Calculations on the etch step *Hf + *OH + HCl(g) → *Hf-Cl + H2O(g) (HCl turning OH into H2O; once the site has reacted with 1 HCl) on clean (-111)-oriented slab of monoclinic HfO2 (1.31 nm^2 surface supercell) with r²SCAN+rVV10 (remark: other bonds change too) yield a d(Hf–Cl) of the new bond in the product of 2.55 Å.